Calculated properties

| Compound | Case | Functional | Remark | Initial-state O 1s core-level binding energy shift relative to the O average in the defect-free film [eV] | Initial-state O 1s core-level binding energy shift relative to the same atom in the defect-free structure [eV] |
|---|---|---|---|---|---|
| low-density a-InGaZnO$_4$ model with ρ = 5.53 g·cm⁻³ | O atom (bonded to 1 In, 1 Ga and 1 Zn; 2.79 Å from the defect) at an O vacancy holding one H (charge -1; as H on metal; the missing O was bonded to 1 In and 2 Ga; nearest metals Ga at 1.6 Å, In at 2.3 Å, Ga at 2.6 Å, Zn at 3.5 Å and Ga at 3.5 Å) | r2SCAN | not checked against measurements; a learned potential made the glass; metals trap two of the electrons, and in HSE06 such forms are almost never as stable as charge +1; includes a lasting rearrangement of the glass; without the cell's charged background, about 0.2 eV higher per unit of positive charge; with the core hole its sign may differ | -0.02 | 0.28 |